Computed values

[PBEsol] B-substituted wurtzite AlN (16.7% of all cation sites) with neighboring c-plane cation layers filled one by one, fully relaxed Al40B8N48 supercell: clamped static relative permittivity perpendicular to the c axis = 9.06, static relative permittivity εr along c at constant strain = 10.14